Computed values

single Pd adatom on F-terminated Si(111) (one F per surface Si atom) by r²SCAN+rVV10 (remark: this method missed its lab check on barriers; the adatom is metastable, as it's lower once it enters or rearranges the surface; it lies within the top layers, so is no ordinary adatom; the saddle lies beneath the surface; an idealized termination) => surface migration energy by the hopping mechanism, easiest direction 0.285 eV